r2SCAN+rVV10 run on hydroxylated alpha-Al₂O₃ (0001) carrying 15.3 × 10¹⁴ bridging OH/cm², band of the bend of OH bonded to two Al and Hf (the 3rd highest in wavenumber of 3 such; 2 modes per cell) at the reacting site after the step O-H* + Hf(OMe)4 → O-Hf(OMe)3* + MeOH, 1.4 nm² cell (remark: such values missed their lab check in r2SCAN+rVV10; the product may have lower forms; less sure, as it couples to atoms that were held) finished: harmonic wavenumber of the lowest mode in the band = 816 cm^-1, highest harmonic frequency in the band = 837 cm^-1, band position in the harmonic approximation with the electric vector perpendicular to the surface = 832 cm^-1, infrared absorption wavenumber (harmonic approx., in-plane field) = 823 cm^-1
optB88-vdW//rev-vdW-DF2 run on CH₃N(C)CH₂CH(CH₃)O* + O* → CH₃N(C)CH₂CH(CH₂)O* + OH* step on the (111) surface of Ni (remark: the same calculation in rev-vdW-DF2 missed its lab check) finished: activation barrier with respect to the separately adsorbed reactants = 1.96 eV